Simulation summary

According to rev-vdW-DF2, ordered HfS0.25Se1.75 (space group P3m1, No. 156) (-1% (0001) biaxial strain) has an energy relative to the unstrained cell of 2.328 meV/atom and a mean in-plane stress, positive in tension of -1.458 GPa. At the MACE-MPA-0 (machine-learned potential) level, Hf3V3Al6C10 (space group P-3m1, No. 164) (-0.75% (0001) biaxial strain) shows an energy relative to the unstrained cell of 2.153 meV/atom and a mean in-plane stress, positive in tension of -4.180 GPa. At the SevenNet-0 (machine-learned potential) level, PdNi (space group R-3m, No. 166) (+1.5% (0001) biaxial strain) shows an energy relative to the unstrained cell of 4.667 meV/atom and a mean in-plane stress, positive in tension of 3.563 GPa. At the PBE level, SnCSi2O8 (space group C2) (-1.5% biaxial strain in the (001) plane) shows an energy relative to the unstrained cell of 1.530 meV/atom and a mean in-plane stress, positive in tension of -0.934 GPa. At the MEAM (force field) level, NiTi (space group P2_1/m, No. 11) ((010) plane strained biaxially by -4.5%, remaining dimensions unchanged) (remark: doubtful: it relaxed to a cell whose proportions differ from the given one's by over 8%) shows an energy relative to the unstrained cell of 53.21 meV/atom and a mean in-plane stress, positive in tension of -14.98 GPa. At the PET-OMAD-S (machine-learned potential) level, a two-dimensional crystal of InTe (indium monotelluride) (under an in-plane biaxial strain of +2%) shows an energy relative to the unstrained cell of 5.080 meV/atom and a mean in-plane stress, positive in tension of 0.976 N/m. At the r2SCAN level, Sc4InAlN6 (space group C2/m) (+1% uniaxial strain along [001]) shows an energy relative to the unstrained cell of 1.305 meV/atom and a uniaxial stress, positive in tension of 3.743 GPa. According to r2SCAN, HfMoSi2C4 (space group P3m1, No. 156) (-3% (0001) biaxial strain) has an energy relative to the unstrained cell of 29.82 meV/atom and a mean in-plane stress, positive in tension of -13.42 GPa. According to PBEsol, ordered Hf0.5Ti0.5O2 (space group C2/m, No. 12) (+1.2% (001) biaxial strain) (remark: doubtful) has an energy relative to the unstrained cell of 3.067 meV/atom. At the r2SCAN level, PbS2 (lead(IV) sulfide) (space group I4/mcm, No. 140) (-1% (100) biaxial strain) shows an energy relative to the unstrained cell of 1.052 meV/atom and a mean in-plane stress, positive in tension of -0.684 GPa. At the GFN1-xTB (tight binding) level, SiGeC14 (space group Imm2) (+1.5% biaxial strain in the (100) plane, other dimensions held) shows an energy relative to the unstrained cell of 9.198 meV/atom and a mean in-plane stress, positive in tension of 13.32 GPa. According to MACE-MPA-0 (machine-learned potential), In3PSb2 (space group Imm2, No. 44) (under uniaxial strain of -1.5% in the [100] direction) has an energy relative to the unstrained cell of 1.286 meV/atom and a uniaxial stress, positive in tension of -0.845 GPa.